Calculated properties

Cleavage through a sheet of interstitial H in the (111) plane of C (space group Fd-3m) (9.12 H per nm² or 1 per 2 primitive cells of the plane, neutral cell, cut between atomic planes 1.54 Å apart) was studied in PBEsol on rescaled r2SCAN geometries (remark: not checked against measurements; may be of another magnetic state; may depend on the slab's thickness; the guests' form in the crystal is probably only metastable; less certain, as the guest may lift the face's reconstruction), where its change in relaxed work of separation per H atom (bulk-to-surface segregation energy, negative if embrittling) equals -4.73 eV, its relative shift of the relaxed separation work from the pure-crystal value equals -90.0 % and its relaxed W_sep (total for the two surfaces) equals 0.770 J m-2.
Within RPBE on rescaled r2SCAN geometries, cleavage through a sheet of interstitial H in the (111) plane of Ir (space group Fm-3m) (31.27 H per nm² or 2 per primitive cell of the plane, neutral cell, cut between atomic planes 2.22 Å apart) (remark: the guests by themselves already part the crystal) is found to have a change in relaxed work of separation per H atom (bulk-to-surface segregation energy, negative if embrittling) of -1.01 eV and a relative shift of the relaxed separation work from the pure-crystal value of -118.2 %.
(110) cleavage through a layer of interstitial H in cubic InP (space group F-43m, cubic) (2.03 H/nm² (1 per 2 in-plane primitive cells), charge-neutral cell, cleaved between planes 2.09 Å apart, In and P in the outermost layer of both faces) was studied in r2SCAN+rVV10 on r2SCAN geometries (remark: not checked against measurements), where its change in relaxed work of separation per H atom (bulk-to-surface segregation energy, negative if embrittling) equals -1.41 eV, its relative shift of the relaxed separation work from the pure-crystal value equals -27.2 % and its relaxed W_sep (total for the two surfaces) equals 1.223 J m-2.